{"formula": "Ge-doped AlAs (F-43m, 3.4×10²⁰ cm⁻³, 1.56% of Al sites substituted)", "case": "neutral dopants arranged periodically, fixed undoped r2SCAN cell, without spin-orbit interaction", "xc": "DFT-r2SCAN", "remark": "not checked against measurements", "Ge character of the CBM [%]": 2.2, "exchange splitting of the conduction band minimum (minority minus majority spin) [eV]": 0.006}